Calculated properties

Formula	Space group	Case	Functional	Remark	Result
Hf₂OsIn	P4/mmm	-	HSE12	doubtful	near-Fermi-level density of states (DOS, window half-width ≈ 0.2 eV) 0.521 states/eV per atom; average vF 4.054 10⁵ m/s
W2Pt4Ni3	C2/m	+1.2% uniaxial strain along [100]	hybrid DFT (HSE06)	-	near-Fermi-level density of states (DOS, window half-width ≈ 0.2 eV) 0.349 states/eV per atom
TaCo	Pm3̄m	-	MS2	not the ground state	near-Fermi-level density of states (DOS, window half-width ≈ 0.2 eV) 0.379 states/eV per atom; average vF 4.689 10⁵ m/s; spin polarization near EF 31.87 %; highest spin moment of any atom 1.506 μB
1T-TiSe₂	-	under uniaxial strain of +1.5% in the [112̄0] direction, other dimensions fixed	HSE06+D3(BJ)	-	near-Fermi-level density of states (DOS, window half-width ≈ 0.2 eV) 0.063 states/eV per atom
LaIr2Zn2	I4/mmm	-	DFT (r2SCAN)	-	near-Fermi-level density of states (DOS, window half-width ≈ 0.2 eV) 0.405 states/eV per atom; GH 29.50 GPa; E_Hill 82.00 GPa; elastic modulus C11 161.9 GPa; elastic modulus C12 94.18 GPa; elastic modulus C13 106.9 GPa
AuPd2CoSn2	P3m1	-	hybrid DFT (HSE06)	-	near-Fermi-level density of states (DOS, window half-width ≈ 0.2 eV) 0.418 states/eV per atom
Zr₂Ni₃Cu₃	R32	-	DFT-PBEsol	-	near-Fermi-level density of states (DOS, window half-width ≈ 0.2 eV) 0.432 states/eV per atom
cubic perovskite BaNbO₃	Pm3̄m	at 12 gigapascals	DFT (LDA)	-	near-Fermi-level density of states (DOS, window half-width ≈ 0.2 eV) 0.230 states/eV per atom